DFT results

bare WC(0001), ending in W, inhibitor layer of aniline (bound by aniline → C6H6N* + ½ H2), 0.88 nm² cell, 1.1 molecules per nm² / r2SCAN+rVV10 (remark: another form of the layer is likelier) / mean length of the N-W bonds to the surface 2.31 Å / mean length of the C-W bonds to the surface 2.32 Å / mean Bader charge of a molecule's largest adsorbed fragment -1.53 e / change in the cell's dipole moment from the uninhibited surface (positive if its positive end points outward) 0.67 e Å
C (Fd-3m, #227), in biaxial tension in (100), equal strains in the plane, free along its normal / DFT-r2SCAN (remark: on a k-mesh that may miss the band edges) / theoretical band gap (at 22% biaxial strain) 0.00 eV / theoretical band gap (at 24% biaxial strain) 0.00 eV / theoretical band gap (at 26% biaxial strain) 0.00 eV / theoretical band gap (at 28% biaxial strain) 0.00 eV / theoretical band gap (at 30% biaxial strain) 0.00 eV / theoretical band gap (at 32% biaxial strain) 0.00 eV
Si(100)-(2×1), with one H on each dimer atom, C atom (in C6H19AlN3; bonded to 3 H and N; C-N 1.45 Å; one of 4 alike) of reacted Al(NMe2)3 (turned into C6H19AlN3 (with H from the slab, on Si)), coverage 0.85 per nm² / r2SCAN ΔSCF on r2SCAN+rVV10 geometries (remark: its lab check passed, but had no case like this; other products may be lower) / core-level C 1s binding energy (from the vacuum level of the adsorbate-free surface, calibrated to one measured line) 290.19 eV
polar Pca2₁ phase of HfO2 with 3.12 cat.% Ca and compensating vacancies on 1.56% of O sites, (001) film at 0% biaxial strain, one quasi-random Hf31CaO63 cell / r2SCAN+rVV10 / effective coordination number of Ca 5.9 / mean bond length of Ca 2.292 Å / effective coordination number of Hf 6.7 / mean bond length of Hf 2.128 Å / effective coordination number of O 3.4 / mean bond length of O 2.130 Å
BaCu2P4 (Fddd), r2SCAN structure, axes a < b < c / LAK / ballistic conductance per area (across the (001) plane) 0.0502 ×10¹⁵ S/m² / ballistic conductance per area (across the (100) plane) 0.0467 ×10¹⁵ S/m² / ballistic conductance per area (across the (010) plane) 0.0515 ×10¹⁵ S/m² / ballistic conductance per area (across the (110) plane) 0.0502 ×10¹⁵ S/m² / ballistic conductance per area (across the (101) plane) 0.0477 ×10¹⁵ S/m² / ballistic conductance per area (across the (011) plane) 0.0527 ×10¹⁵ S/m²
pristine Pt(111), MoO2Cl2 adsorbed on a full inhibitor layer of acetylacetone (enol) (bound by Hacac → C5H7O2* + ½ H2; 2.4 per nm²), 1.67 nm² cell / r2SCAN+rVV10 / shortest distance from the molecule's Mo to an inhibitor's O 2.28 Å / height of the precursor's Mo above the undisturbed layer's top heavy atom 1.8 Å / net Bader charge of the adsorbed molecule -0.16 e
Nb (Im-3m, #229), Zn on Nb's site at the coherent twin boundary on (112), after sliding sideways from the ideal structure / PBEsol on r2SCAN geometries (remark: not checked against measurements; the reference site may not be converged) / segregation energy (on the site nearest the fault plane, negative if bound) -0.104 eV
uncovered Ru(0001) compared with a SiOCH surrogate, methylated amorphous SiO2 carrying 2.8 Si-bound CH3 and 1.4 OH per nm², initial uptake of bis(ethylcyclopentadienyl)ruthenium after the inhibitor trimethylamine (100 Pa; a full layer wherever it stays), precursor at 10 Pa / transition-state theory on optB88-vdW//r2SCAN+rVV10 (no better than guessing on published processes) (remark: r2SCAN+rVV10 missed its lab check on sticking probabilities; first steps on ideal surfaces, not a film's selectivity; one patch of a glass that a learned potential made; the slab may have a lower form; this approach missed its lab check on selectivity; uptake on Ru(0001) is rough; uptake on SiOCH may be too high) / log10 of the uptake rate on Ru(0001) over that on SiOCH (250 °C) 7.2 / log10 of the uptake rate on Ru(0001) over that on SiOCH (350 °C) 5.2
amorphous Ta2O5 with 4.7 OH/nm², MoCl5 adsorbed on a full inhibitor layer of acetylacetone (enol) (bound by Hacac + OH* → C5H7O2* + H2O; 3.1 per nm²), 1.27 nm² cell / optB88-vdW//r2SCAN+rVV10 (remark: not checked against measurements; one patch of a glass that a learned potential made; the slab has a lower form) / molecular adsorption energy (negative if bound) -1.17 eV
substrate-free film with 6 layers of cations cut parallel to (001) from a theta-phase Al2O3 crystal (C2/m), indexed on a 11.8 × 2.9 × 5.6 Å cell, 2×1 cell, with 2 HCl taken up on each face per 34 Å² cell / r2SCAN+rVV10 (remark: not checked against measurements) / surface energy (mean of both faces, relative to the crystal and free HCl at 0 K) 0.06 J/m2 / energy relative to the bulk α (corundum, R-3c) phase and free HCl at 0 K 87.0 meV per cation / energy of the crystal that it was cut from relative to the bulk α (corundum, R-3c) phase 76.9 meV per cation / energy change from the bare film (per HCl taken up, negative if favorable) -2.848 eV
monoclinic HfO2 (P21/c, #14), N_O–Ca_Hf pair, charge 0, at a 3-fold site of O, C1 symmetry, local vibrational mode: the only one, mainly a stretch of O-N / HSE06 at r2SCAN's lattice (remark: its lab check passed, but had no case like this) / harmonic wavenumber 1100 cm-1
V_O + 2 F near the a-HfO2/a-In2O3 interface, 0.0 Å into the amorphous HfO2 from interface 1 / DFT-r2SCAN (remark: one site in one model; shallow levels aren't counted; includes a wider rearrangement of the stack) / stable charge across the gap of amorphous In2O3 0.00 e